Relaxed structures from a DFT study of these cases:
- interstitial Cl in Ta2AlC (P63/mmc)
- a neutral Al vacancy in Ta2AlC (P63/mmc)
- Cl trapped at a vacancy of Al in Ta2AlC (P63/mmc)
- a neutral C vacancy in Ta2AlC (P63/mmc)
- Cl trapped at a vacancy of C in Ta2AlC (P63/mmc); Cl next to 6 Ta and 6 C
- a neutral Ta vacancy in Ta2AlC (P63/mmc)
- Cl trapped at a vacancy of Ta in Ta2AlC (P63/mmc)
- Cl migration by the interstitial mechanism in Ta2AlC (P63/mmc)

They can include metastable forms, forms that only their symmetry keeps from distorting, and reference structures, such as a clean host or a free molecule. Many lattices were held, and may come from another functional. Learned potentials proposed many of the starting structures, and made any amorphous part.

A supercell (32 Al, 32 C, 1 Cl and 64 Ta atoms), relaxed in r2SCAN:
129
Lattice="6.1563 10.663 0 -6.1563 10.663 0 0 0 13.9357" pbc="T T T"
C -1.532 8.001 0.01
C 1.533 8.001 0.01
C 0 10.655 0.011
Ta 0 1.77 1.134
Ta -1.553 4.446 1.226
Ta 1.554 4.446 1.225
Ta -3.087 7.096 1.231
Ta 3.088 7.096 1.231
Ta -4.615 9.748 1.227
Ta 4.616 9.748 1.227
Ta -3.061 12.437 1.225
Ta 0.001 12.441 1.232
Ta 3.062 12.437 1.225
Ta -1.535 15.099 1.249
Ta 1.536 15.099 1.249
Ta 0 7.09 1.282
Ta -1.547 9.769 1.279
Ta 1.548 9.769 1.279
Ta 0 17.759 1.251
Cl 0.007 1.782 3.485
Al 0 4.142 3.485
Al -1.652 6.292 3.485
Al 1.652 6.293 3.485
Al -3.077 8.752 3.485
Al 3.079 8.755 3.485
Al 0.001 8.89 3.485
Al -4.117 11.261 3.485
Al 4.123 11.264 3.485
Al -1.429 11.615 3.485
Al 1.433 11.614 3.485
Al -3.101 14.206 3.485
Al 0.001 14.243 3.485
Al 3.102 14.205 3.485
Al -1.519 16.872 3.485
Al 1.52 16.872 3.485
Al 0 19.578 3.485
Ta -1.553 4.446 5.744
Ta 1.554 4.446 5.744
Ta -3.087 7.096 5.739
Ta 0 7.09 5.688
Ta 3.088 7.096 5.739
Ta -4.615 9.748 5.743
Ta 4.616 9.748 5.743
Ta -1.547 9.769 5.69
Ta 1.548 9.769 5.691
Ta -3.061 12.437 5.745
Ta 0.001 12.441 5.738
Ta 3.062 12.437 5.745
Ta -1.535 15.099 5.721
Ta 1.536 15.099 5.721
Ta 0 17.759 5.719
Ta 0 1.77 5.836
C 0 5.34 6.988
C -1.532 8.001 6.96
C 1.533 8.001 6.96
C -6.156 10.66 7.01
C -3.072 10.66 6.987
C 0 10.655 6.958
C 3.073 10.66 6.987
C -4.614 13.331 7.011
C -1.532 13.334 6.992
C 1.533 13.334 6.993
C 4.615 13.331 7.011
C -3.071 15.997 6.994
C 0.001 15.995 6.981
C 3.072 15.997 6.994
C -1.537 18.652 6.994
C 1.538 18.652 6.994
Ta -1.538 6.24 8.236
Ta 1.539 6.24 8.236
Ta -3.068 8.893 8.237
Ta 0 8.896 8.22
Ta 3.069 8.893 8.238
Ta -1.53 11.554 8.237
Ta 1.531 11.555 8.237
Ta -3.075 14.227 8.247
Ta 0.001 14.228 8.243
Ta 3.076 14.227 8.247
Ta -1.536 16.892 8.246
Ta 1.537 16.892 8.246
Ta 0 19.557 8.249
Ta 0.001 3.579 8.26
Ta -4.603 11.553 8.261
Ta 4.604 11.553 8.261
Al 0.001 1.774 10.453
Al -1.548 4.463 10.453
Al 1.549 4.463 10.453
Al -3.075 7.113 10.453
Al 0 7.123 10.453
Al 3.076 7.112 10.453
Al -4.603 9.759 10.453
Al -1.527 9.768 10.453
Al 1.528 9.768 10.453
Al 4.604 9.759 10.453
Al -3.056 12.436 10.453
Al 0 12.435 10.453
Al 3.057 12.436 10.453
Al -1.534 15.106 10.453
Al 1.535 15.105 10.453
Al 0 17.774 10.453
Ta 0 3.579 12.646
Ta -4.603 11.553 12.645
Ta 4.604 11.553 12.644
Ta -1.538 6.24 12.67
Ta 1.539 6.24 12.67
Ta -3.068 8.893 12.668
Ta 0 8.896 12.685
Ta 3.069 8.893 12.668
Ta -1.53 11.555 12.668
Ta 1.531 11.555 12.668
Ta -3.075 14.227 12.658
Ta 0.001 14.228 12.663
Ta 3.076 14.227 12.658
Ta -1.536 16.892 12.66
Ta 1.537 16.892 12.659
Ta 0 19.557 12.656
C 0 5.34 13.917
C -6.156 10.661 13.895
C -3.072 10.66 13.919
C 3.073 10.661 13.918
C -4.614 13.331 13.894
C -1.532 13.334 13.913
C 1.533 13.334 13.913
C 4.615 13.331 13.895
C -3.071 15.997 13.912
C 0.001 15.995 13.925
C 3.072 15.997 13.911
C -1.537 18.653 13.912
C 1.538 18.652 13.912

A supercell (31 Al, 32 C, 1 Cl and 64 Ta atoms), relaxed in r2SCAN:
128
Lattice="6.1563 10.663 0 -6.1563 10.663 0 0 0 13.9357" pbc="T T T"
C 0 0.007 0.003
C -3.069 5.325 0.006
C 3.068 5.325 0.006
C -1.536 7.997 0.003
C 1.536 7.997 0.003
C -3.078 10.666 0.004
C 0 10.663 0.003
C 3.078 10.666 0.004
C -4.611 13.324 -0.001
C -1.543 13.325 0.005
C 1.542 13.325 0.005
Ta 0 1.75 1.234
Ta -1.55 4.442 1.231
Ta 1.549 4.442 1.232
Ta -3.09 7.113 1.249
Ta 3.089 7.113 1.249
Ta -4.612 9.745 1.247
Ta 4.612 9.745 1.247
Ta -1.523 15.102 1.247
Ta 1.523 15.102 1.247
Ta 0 17.762 1.247
Ta 0 7.087 1.283
Ta -1.54 9.765 1.259
Ta 1.54 9.765 1.259
Ta -3.091 12.437 1.286
Ta 0 12.432 1.256
Ta 3.09 12.437 1.286
Al -1.597 6.259 3.474
Al 1.597 6.26 3.474
Al -3.075 8.887 3.486
Al 0 8.892 3.485
Al 3.075 8.887 3.486
Al -4.624 11.473 3.474
Al -1.531 11.546 3.486
Al 1.532 11.546 3.486
Al 4.624 11.473 3.474
Al 0 14.214 3.487
Al -3.019 14.256 3.478
Al 3.02 14.256 3.477
Al -1.527 16.89 3.485
Al 1.527 16.89 3.485
Al 0 19.534 3.483
Cl 0.001 3.546 4.096
Ta 0 1.736 5.717
Ta -1.562 4.449 5.717
Ta 1.562 4.449 5.718
Ta -3.089 7.109 5.722
Ta 0 7.123 5.706
Ta 3.09 7.109 5.722
Ta -4.615 9.75 5.721
Ta -1.539 9.765 5.713
Ta 1.539 9.765 5.713
Ta 4.615 9.75 5.721
Ta -3.062 12.42 5.705
Ta 0 12.43 5.716
Ta 3.062 12.42 5.705
Ta -1.526 15.104 5.726
Ta 1.526 15.104 5.726
Ta 0 17.764 5.72
C 0 5.338 6.958
C -1.54 7.998 6.973
C 1.54 7.998 6.973
C -3.077 10.66 6.972
C 0 10.663 6.972
C 3.078 10.66 6.972
C -4.612 13.324 6.957
C -1.537 13.327 6.971
C 1.537 13.327 6.971
C 4.612 13.324 6.957
C -3.057 16.006 6.984
C 0 15.995 6.984
C 3.057 16.006 6.984
C -1.536 18.657 6.986
C 1.537 18.657 6.986
C 0 21.298 6.985
Ta 0 3.562 8.222
Ta -1.534 6.225 8.219
Ta 1.534 6.225 8.219
Ta -3.072 8.895 8.236
Ta 0 8.893 8.23
Ta 3.073 8.895 8.236
Ta -4.617 11.564 8.22
Ta -1.54 11.559 8.231
Ta 1.54 11.559 8.231
Ta 4.617 11.564 8.22
Ta -3.083 14.221 8.22
Ta 0 14.215 8.237
Ta 3.083 14.221 8.22
Ta -1.537 16.889 8.243
Ta 1.537 16.889 8.243
Ta 0 19.553 8.243
Al 0 1.78 10.45
Al -1.534 4.434 10.45
Al 1.534 4.434 10.45
Al -3.069 7.112 10.452
Al 0 7.11 10.452
Al 3.069 7.112 10.451
Al -4.611 9.783 10.452
Al -1.533 9.78 10.454
Al 1.533 9.78 10.454
Al 4.611 9.783 10.452
Al -3.081 12.439 10.451
Al 0 12.432 10.454
Al 3.081 12.439 10.451
Al -1.542 15.091 10.452
Al 1.542 15.091 10.452
Al 0 17.77 10.463
Ta 0 3.558 12.684
Ta -1.535 6.23 12.677
Ta 1.534 6.23 12.677
Ta -3.075 8.897 12.668
Ta 0 8.896 12.681
Ta 3.075 8.897 12.669
Ta -4.612 11.562 12.674
Ta -1.54 11.56 12.679
Ta 1.539 11.56 12.679
Ta 4.612 11.562 12.674
Ta -3.078 14.217 12.676
Ta 0 14.22 12.669
Ta 3.078 14.217 12.676
Ta -1.544 16.887 12.669
Ta 1.544 16.887 12.669
Ta 0 19.562 12.665
C 0 5.338 13.93
C 4.611 13.324 13.934
C 0 15.995 13.918
C -1.538 18.657 13.915
C 1.538 18.657 13.915

A supercell (32 Al, 31 C, 1 Cl and 64 Ta atoms), relaxed in r2SCAN:
128
Lattice="6.1563 10.663 0 -6.1563 10.663 0 0 0 13.9357" pbc="T T T"
C -1.535 2.659 0.001
C 1.536 2.659 0.002
C -3.078 5.332 -0.001
C 0 5.334 0.002
C 3.079 5.332 -0.001
C -1.533 7.996 0.002
C 1.534 7.996 0.003
C 0 10.664 -0.001
C 3.081 10.664 -0.001
Ta -3.078 12.434 1.245
Ta 3.08 12.434 1.245
Ta 0.001 17.772 1.241
Ta -1.538 4.445 1.264
Ta 1.539 4.445 1.264
Ta -3.068 7.098 1.26
Ta 0 7.102 1.269
Ta 3.068 7.097 1.261
Ta -1.527 9.766 1.26
Ta 1.528 9.766 1.26
Ta 0 12.434 1.261
Ta -1.54 15.099 1.257
Ta 1.541 15.099 1.257
Ta 0.001 1.91 1.408
Ta -4.495 9.706 1.386
Ta 4.496 9.706 1.388
Al 0 3.629 3.517
Al -1.546 6.215 3.488
Al 1.547 6.215 3.488
Al -3.02 8.853 3.514
Al 0 8.892 3.49
Al 3.02 8.853 3.515
Al -4.582 11.57 3.505
Al -1.544 11.556 3.487
Al 1.545 11.557 3.487
Al 4.582 11.571 3.506
Al -3.078 14.214 3.487
Al 0.001 14.223 3.481
Al 3.079 14.214 3.487
Al -1.535 16.887 3.485
Al 1.536 16.887 3.485
Al 0.001 19.523 3.503
Ta 0 1.771 5.704
Ta -1.543 4.437 5.714
Ta 1.544 4.437 5.714
Ta -3.078 7.096 5.712
Ta 0 7.1 5.707
Ta 3.079 7.096 5.712
Ta -4.615 9.765 5.706
Ta -1.535 9.768 5.713
Ta 1.535 9.768 5.713
Ta 4.616 9.765 5.705
Ta -3.073 12.435 5.714
Ta 0 12.435 5.705
Ta 3.074 12.435 5.714
Ta -1.537 15.098 5.705
Ta 1.538 15.098 5.705
Ta 0.001 17.761 5.71
C 0 0.001 6.967
C -1.538 2.666 6.968
C 1.539 2.666 6.968
C -3.078 5.333 6.967
C 0 5.335 6.967
C 3.079 5.332 6.967
C -4.617 7.999 6.966
C -1.535 7.996 6.965
C 1.536 7.995 6.965
C 4.618 7.999 6.966
C -3.078 10.664 6.967
C 0 10.664 6.966
C 3.079 10.664 6.967
C -1.535 13.332 6.969
C 1.536 13.332 6.969
C 0 15.993 6.967
Ta 0 3.566 8.223
Ta -1.537 6.23 8.229
Ta 1.538 6.23 8.229
Ta -3.073 8.893 8.22
Ta 0 8.892 8.228
Ta 3.074 8.893 8.22
Ta -4.615 11.563 8.228
Ta -1.534 11.56 8.22
Ta 1.535 11.559 8.22
Ta 4.616 11.563 8.228
Ta -3.077 14.232 8.222
Ta 0 14.228 8.227
Ta 3.078 14.232 8.222
Ta -1.543 16.891 8.22
Ta 1.544 16.891 8.22
Ta 0 19.557 8.229
Al 0.001 1.805 10.431
Al -1.535 4.44 10.449
Al 1.536 4.44 10.449
Al -3.078 7.113 10.447
Al 3.079 7.114 10.447
Al -4.583 9.756 10.428
Al -1.544 9.771 10.447
Al 1.545 9.771 10.447
Al 4.584 9.756 10.428
Al 0.001 12.435 10.444
Al -3.018 12.475 10.418
Al 3.018 12.475 10.418
Al -1.546 15.113 10.446
Al 1.547 15.113 10.446
Al 0 17.703 10.418
Al 0.001 7.105 10.453
Ta -4.493 11.622 12.545
Ta 4.494 11.622 12.544
Ta 0 19.42 12.53
Ta 0 3.555 12.693
Ta -1.54 6.228 12.677
Ta 1.541 6.228 12.677
Ta -3.078 8.893 12.688
Ta 0 8.893 12.673
Ta 3.079 8.893 12.688
Ta -1.527 11.562 12.674
Ta 1.528 11.562 12.674
Ta -3.067 14.23 12.673
Ta 0 14.226 12.664
Ta 3.068 14.23 12.673
Ta -1.538 16.883 12.67
Ta 1.539 16.883 12.67
Cl -0.001 0.005 13.934
C -4.62 8.004 13.932
C 4.621 8.005 13.933
C -3.08 10.664 13.934
C -1.533 13.332 13.931
C 1.534 13.332 13.931
C 0 15.993 13.931

A supercell (32 Al, 32 C, 1 Cl and 63 Ta atoms), relaxed in r2SCAN:
128
Lattice="6.1563 10.663 0 -6.1563 10.663 0 0 0 13.9357" pbc="T T T"
C -4.604 13.336 0.056
C 4.605 13.336 0.056
C 0 21.31 0.051
Ta -1.567 4.441 1.21
Ta 1.567 4.441 1.21
Ta -3.089 7.095 1.237
Ta 3.089 7.095 1.237
Ta -4.632 9.742 1.204
Ta 4.633 9.742 1.204
Ta 0 12.443 1.232
Ta -3.06 12.459 1.207
Ta 3.06 12.459 1.207
Ta 0 7.102 1.273
Ta -1.538 9.767 1.266
Ta 1.538 9.767 1.266
Ta -1.528 15.104 1.254
Ta 1.528 15.104 1.255
Ta 0 17.748 1.256
Cl -0.001 1.771 3.036
Al 0.001 4.075 3.499
Al -1.64 6.288 3.485
Al 1.641 6.288 3.485
Al -3.074 8.762 3.485
Al 3.074 8.761 3.485
Al 0 8.889 3.481
Al -4.165 11.291 3.497
Al 4.164 11.29 3.497
Al -1.433 11.607 3.485
Al 1.432 11.607 3.485
Al -3.098 14.204 3.478
Al 0 14.232 3.486
Al 3.097 14.204 3.479
Al -1.527 16.875 3.485
Al 1.527 16.875 3.485
Al 0 19.57 3.478
Ta 0 1.767 5.647
Ta -1.554 4.447 5.728
Ta 1.554 4.447 5.728
Ta -3.084 7.098 5.741
Ta 0 7.092 5.689
Ta 3.084 7.098 5.741
Ta -4.614 9.747 5.727
Ta 4.615 9.747 5.727
Ta -1.547 9.77 5.691
Ta 1.548 9.77 5.691
Ta -3.062 12.437 5.73
Ta 0 12.438 5.741
Ta 3.062 12.437 5.73
Ta -1.537 15.098 5.717
Ta 1.538 15.098 5.717
Ta 0 17.761 5.713
C 0 0.013 6.95
C -1.527 2.659 6.95
C 1.527 2.659 6.95
C 0 5.334 6.976
C -1.533 8.001 6.965
C 1.534 8.001 6.965
C -3.077 10.662 6.976
C 0 10.655 6.963
C 3.078 10.662 6.976
C -1.538 13.334 6.99
C 1.538 13.334 6.99
C -3.072 15.992 6.991
C 0 15.995 6.979
C 3.073 15.992 6.991
C -1.534 18.654 6.991
C 1.535 18.654 6.991
Ta 0 3.554 8.22
Ta -1.534 6.231 8.237
Ta 1.535 6.231 8.237
Ta -3.074 8.898 8.238
Ta 0 8.894 8.223
Ta 3.074 8.898 8.238
Ta -4.625 11.563 8.218
Ta -1.539 11.553 8.237
Ta 1.54 11.553 8.237
Ta 4.626 11.563 8.218
Ta -3.088 14.22 8.242
Ta 0 14.225 8.235
Ta 3.088 14.221 8.242
Ta -1.539 16.891 8.239
Ta 1.539 16.891 8.239
Ta 0 19.567 8.242
Al -1.529 15.108 10.441
Al 1.53 15.109 10.441
Al 0 17.767 10.442
Al 0 1.774 10.458
Al -1.505 4.431 10.461
Al 1.505 4.432 10.461
Al -3.074 7.113 10.451
Al 0 7.118 10.453
Al 3.075 7.113 10.451
Al -4.612 9.805 10.46
Al -1.532 9.77 10.453
Al 1.533 9.77 10.453
Al 4.612 9.805 10.46
Al -3.107 12.415 10.459
Al 0 12.436 10.451
Al 3.107 12.415 10.459
Ta -3.046 14.24 12.636
Ta 3.046 14.24 12.636
Ta 0 19.52 12.632
Ta 0 3.512 12.746
Ta -1.53 6.224 12.672
Ta 1.53 6.224 12.672
Ta -3.078 8.903 12.666
Ta 0 8.893 12.682
Ta 3.078 8.903 12.666
Ta -4.659 11.58 12.741
Ta -1.549 11.552 12.668
Ta 1.549 11.552 12.669
Ta 4.659 11.58 12.741
Ta 0 14.223 12.663
Ta -1.538 16.89 12.659
Ta 1.538 16.89 12.659
C 0 5.334 13.933
C -1.536 8 13.933
C 1.536 8 13.933
C -3.076 10.662 13.933
C 0 10.659 13.931
C 3.076 10.661 13.933
C -1.536 13.332 13.917
C 1.536 13.332 13.917
C -3.072 15.993 13.916
C 0 15.994 13.918
C 3.073 15.993 13.916
C -1.536 18.656 13.914
C 1.536 18.656 13.914

A supercell (32 Al, 32 C, 1 Cl and 63 Ta atoms), relaxed in r2SCAN:
128
Lattice="6.1563 10.663 0 -6.1563 10.663 0 0 0 13.9357" pbc="T T T"
C 0 5.335 0.014
C -1.54 7.997 0.001
C 1.54 7.997 0.001
C 0 10.661 0.002
C -1.537 13.327 0.001
C 1.537 13.327 0.001
C -1.528 2.66 0.066
C 1.528 2.66 0.066
Al 0 1.62 1.13
Ta -3.093 7.105 1.248
Ta 3.093 7.105 1.248
Ta -4.632 9.766 1.244
Ta 4.632 9.766 1.244
Ta -3.077 12.427 1.246
Ta 3.077 12.427 1.246
Ta -1.572 4.47 1.259
Ta 1.572 4.47 1.26
Ta 0 7.114 1.271
Ta -1.54 9.763 1.262
Ta 1.54 9.763 1.262
Ta 0 12.434 1.252
Ta -1.522 15.104 1.252
Ta 1.522 15.104 1.252
Ta 0 17.765 1.254
Cl 0 3.269 2.723
Al -1.564 6.206 3.497
Al 1.564 6.206 3.497
Al -3.075 8.866 3.482
Al 0 8.876 3.487
Al 3.075 8.866 3.482
Al -4.559 11.44 3.505
Al 4.559 11.44 3.505
Al -1.518 11.556 3.484
Al 1.518 11.556 3.484
Al 0 14.215 3.485
Al -3.048 14.272 3.492
Al 3.048 14.272 3.492
Al -1.534 16.891 3.487
Al 1.534 16.891 3.487
Al 0 19.54 3.482
Ta 0 1.76 5.725
Ta -1.55 4.447 5.738
Ta 1.55 4.447 5.738
Ta -3.086 7.113 5.719
Ta 0 7.097 5.698
Ta 3.086 7.113 5.719
Ta -4.611 9.745 5.727
Ta 4.611 9.745 5.727
Ta -1.541 9.768 5.707
Ta 1.541 9.768 5.707
Ta -3.089 12.443 5.686
Ta 0 12.433 5.72
Ta 3.089 12.443 5.686
Ta -1.526 15.104 5.723
Ta 1.526 15.104 5.723
Ta 0 17.768 5.721
C 0 0.011 6.96
C -3.068 5.327 6.968
C 0 5.34 6.977
C 3.068 5.327 6.968
C -4.617 7.995 6.99
C -1.537 8 6.97
C 1.537 8 6.97
C 4.617 7.995 6.99
C -3.078 10.667 6.965
C 0 10.662 6.966
C 3.078 10.667 6.965
C -4.611 13.329 6.969
C -1.543 13.327 6.967
C 1.543 13.327 6.967
C 4.611 13.329 6.969
C 0 15.995 6.986
Ta 0 3.56 8.221
Ta -1.536 6.231 8.235
Ta 1.536 6.231 8.235
Ta -3.075 8.898 8.238
Ta 0 8.897 8.226
Ta 3.075 8.898 8.238
Ta -4.613 11.563 8.229
Ta -1.54 11.559 8.227
Ta 1.54 11.559 8.227
Ta 4.613 11.562 8.229
Ta -3.078 14.218 8.231
Ta 0 14.222 8.237
Ta 3.078 14.218 8.231
Ta -1.545 16.887 8.236
Ta 1.545 16.887 8.236
Ta 0 19.563 8.242
Al 0 17.769 10.445
Al 0 1.783 10.452
Al -1.527 4.431 10.461
Al 1.527 4.431 10.461
Al -3.072 7.115 10.458
Al 0 7.112 10.458
Al 3.072 7.115 10.458
Al -4.611 9.784 10.454
Al -1.535 9.779 10.453
Al 1.535 9.779 10.453
Al 4.611 9.784 10.454
Al -3.078 12.435 10.455
Al 0 12.429 10.454
Al 3.078 12.435 10.455
Al -1.543 15.093 10.456
Al 1.543 15.093 10.456
Ta 0 3.542 12.715
Ta -1.532 6.221 12.69
Ta 1.532 6.221 12.69
Ta -3.078 8.898 12.676
Ta 0 8.891 12.68
Ta 3.078 8.898 12.676
Ta -4.618 11.563 12.672
Ta -1.544 11.555 12.68
Ta 1.544 11.555 12.68
Ta 4.618 11.562 12.672
Ta -3.085 14.216 12.685
Ta 0 14.21 12.673
Ta 3.085 14.216 12.685
Ta -1.538 16.884 12.669
Ta 1.538 16.884 12.669
Ta 0 19.543 12.652
C -3.079 10.661 13.934
C 3.079 10.661 13.934
C -3.054 16.002 13.922
C 0 15.995 13.926
C 3.054 16.002 13.922
C -1.536 18.655 13.92
C 1.536 18.655 13.92
C 0 21.297 13.908
